DFT results

We ran r2SCAN on LaAu3 in Cmcm and found that its E_form is -0.77 eV atom⁻¹.

When MoKrI3 in P63/mmc is calculated with HSE06+D3, the E_form is -0.27 eV atom⁻¹.

We ran r2SCAN on Na4AgSn4 in I41/a and found that its E_form is -0.20 eV atom⁻¹.

We ran PBE on CuCl2 in C2/m and found that its E_form is -0.56 eV atom⁻¹. Experimentally, CuCl2 (monoclinic, C2/m) has a formation enthalpy of -216 kJ/mol, or -0.746 eV/atom.

When URhPtAlSi in P4/nmm is calculated with r2SCAN, the E_form is -1.01 eV atom⁻¹.

We ran r2SCAN on Ni2Mn3O8 in C2/m and found that its E_form is -1.77 eV atom⁻¹.

When Ru2Rh4Pt3B in C2/m is calculated with r2SCAN, the E_form is -0.03 eV atom⁻¹.

When Ca7MgN in F-43m is calculated with r²SCAN+rVV10, the E_form is -0.28 eV atom⁻¹.

We ran PBE on AgF3 in Cmmm and found that its E_form is -0.95 eV atom⁻¹.

When SrEuZr2O6 in Imm2 is calculated with r2SCAN, the E_form is -3.57 eV atom⁻¹.

When Rb2FeF5 in P4/mmm is calculated with r²SCAN+U, the E_form is -2.90 eV atom⁻¹.

When Mn2Sn3 in C2/m is calculated with r2SCAN, the E_form is 0.04 eV atom⁻¹.

We ran r²SCAN+rVV10 on RbAuAs2 in C2/m and found that its E_form is -0.33 eV atom⁻¹.

We ran LAK on KMgAlP2 in Cmme and found that its E_form is -0.80 eV atom⁻¹.

When Sr3Pt17Au5 in R3m is calculated with r2SCAN, the E_form is -0.39 eV atom⁻¹.

When Sc3Cu2Sn3 in P3m1 (spin polarisation off) is calculated with r2SCAN, the E_form is -0.55 eV atom⁻¹.

We ran r²SCAN+U+rVV10 on Mn(OH)Cl in P63mc and found that its E_form is -1.58 eV atom⁻¹.

We ran r2SCAN on Cs2MnFeH6 in I4/mmm and found that its E_form is 0.07 eV atom⁻¹.

When RbMo3Te3 in P63/m is calculated with r²SCAN+rVV10, the E_form is -0.59 eV atom⁻¹.

We ran r2SCAN on K3AlP2 in Ibam and found that its E_form is -0.64 eV atom⁻¹.

When Ir2Pt7B in P-6m2 is calculated with r2SCAN, the E_form is -0.05 eV atom⁻¹.

When LaPtBe12 in Fm-3c is calculated with r²SCAN+rVV10, the E_form is -0.15 eV atom⁻¹.

We ran r2SCAN on SrTiF5 in C2/c and found that its E_form is -3.90 eV atom⁻¹.

We ran r2SCAN on MnPtF6 in R-3 and found that its E_form is -2.11 eV atom⁻¹.

When K2LiRhF6 in Fm-3m is calculated with r2SCAN, the E_form is -2.68 eV atom⁻¹.

We ran r2SCAN on KCdP in P63/mmc and found that its E_form is -0.48 eV atom⁻¹.

We ran r2SCAN on MnBe2 in P63/mmc and found that its E_form is -0.23 eV atom⁻¹.

When CaOs2B2 in Fdd2 is calculated with r2SCAN, the E_form is -0.31 eV atom⁻¹.

We ran r²SCAN+rVV10 on WSeBr4 in P-1 and found that its E_form is -0.52 eV atom⁻¹.

When BaHgPb in P3m1 is calculated with r2SCAN, the E_form is -0.63 eV atom⁻¹.

When Ta5Co3B in P63/mcm is calculated with PBE, the E_form is -0.28 eV atom⁻¹.

When Ag3AlO4 in P-43n is calculated with r2SCAN, the E_form is -1.04 eV atom⁻¹.